Calculated properties

When the gas-phase dissociative ionization e⁻ + SiHFClBr → SiHFCl⁺ + Br + 2 e⁻ is calculated with ωB97M-V//ωB97X-D3(BJ) (remark: not checked against measurements), the Eth (thermochemical, 0 K) is 12.01 eV.
We ran dielectric-dependent range-separated hybrid r²SCAN on Sb on W's site in free-standing monolayer 2H-WSe2 (remark: a charge is only barely stable) and found that its highest stable charge state is 1 e and its lowest accessible stable charge state q is -2 e.
We ran HSE06 hybrid DFT on a single Cl-for-O substitution in an amorphous oxide with cation composition In:Ga:Zn = 1:1:2 (replacing O that was bonded to Zn at 1.93, 2.01 and 2.11 Å and In at 2.08 Å, Fermi energy at the conduction band edge, with respect to ½Cl2 and ½O2) (remark: a learned potential made the glass; not checked against measurements; one site in one model) and found that its defect formation energy, q = +1 is 1.31 eV.
We ran RPBE ΔSCF on r²SCAN+rVV10 geometries on an O atom (in H2O2; bonded to H and O, and to Ru of the surface) of reacted O3 (split into H2O2 (with H2 from the slab, on Ru) and O (on Ru)) on Ru(0001), with a full layer of H in fcc hollows (coverage 0.99 per nm²) (remark: other products may be lower) and found that its Fermi-referenced O 1s XPS binding energy calibrated to a single measured peak is 532.84 eV.
We ran r²SCAN on HSE06 geometries on an O vacancy in sinoite (disilicon dinitride oxide) (charge +1, spin 1/2, about Cs symmetry, nucleus: Si with 1 O at 1.62 Å and 3 N at 1.71 to 1.75 Å, 3.0 Å from the atom with the most spin, mean of 2 alike) (remark: this charge is never the stable one; the isotropic part lacks core polarization) and found that its Si-29 contact hyperfine constant is -8.34 MHz and its anisotropic part b of the silicon-29 hyperfine interaction (where A∥ = a + 2b) is -0.97 MHz.
When protonation of adsorbed acac by CH3CH2OH* to form Hacac* and CH3CH2O* on Rh(111) (Hacac: acetylacetone (enol), acac: acetylacetonate) is calculated with harmonic transition-state theory on r²SCAN+rVV10//rev-vdW-DF2 (remark: the same calculation in rev-vdW-DF2 missed its lab check on barriers; the slab's lower magnetic state isn't used), the log10 of the reverse reaction rate per site in s⁻¹ at unit coverages and 300 °C is 11.0.
When Ga substituting for Al at the (110) antiphase boundary in ruthenium monoaluminide in Pm-3m (displacement vector 1/2[1-11], after lateral displacement from the ideal structure) is calculated with r2SCAN meta-GGA (remark: not checked against measurements), the segregation energy at the site closest to the fault plane (negative = bound) is -0.054 eV.
When the band of the Si-N stretch of N bonded to Hf and two Si (mixed with the Hf-N stretch of N bonded to Hf and two Si; skeletal bend at Si bonded to four N; one mode per cell) at the reacting site after the step Hf(NEtMe)4 → Hf(NEtMe)3* + NEtMe* on bare β-Si3N4(0001) (1.5 nm² cell) is calculated with r²SCAN+rVV10 (remark: such values missed their lab check in r2SCAN+rVV10; the product may have lower forms; less sure, as it couples to atoms that were held), the harmonic vibrational wavenumber ν̃ is 772 cm^-1 and the harmonic wavenumber after deuteration (H → D) is 772 cm^-1.